{"compound": "ordered Ga₀.₅Al₀.₅Sb", "space_group": "P4̄m2, tetragonal", "system": "interstitial N atom (Nᵢ), ordered phase of the alloy", "method": "DD-RSH-CAM", "distance from the N atom to its nearest neighbour, Al (charge +1) [Å]": 1.82, "distance from the N atom to its nearest neighbour, Al (charge 0) [Å]": 1.81, "distance from the N atom to its nearest neighbour, Al (charge -1) [Å]": 1.80}